DFT results

Crystal & Case & Method & Remark & 0/-1 trap level above the Si$_{0.75}$Ge$_{0.25}$ valence band edge [eV] \\
\hline
Ge vacancy near the interface of pseudomorphic Si on Si0.75Ge0.25(001) & 7.5 Å into the Si0.75Ge0.25 from interface 1, at a site bonded to 2 Ge + 2 Si & TASK & one site in one model; includes a wider rearrangement of the stack; the same calculation in HSE06 missed its lab check & 0.37 \\